formula  system  theory  remark  transition level above valence band of GaN (+1/0) [eV]  transition level above valence band of GaN (0/-1) [eV]
near-interface N vacancy in SiO$_{2}$/GaN(1$\bar{1}$00)  depth 6.2 Å in GaN from interface 1, 4 Ga nearest neighbours  TASK  one site in one model; the same calculation in HSE06 missed its lab check  2.52  2.64